First-principles data

- Cs2Pt3Te4 in Fmmm: r²SCAN formation energy -0.76 eV per atom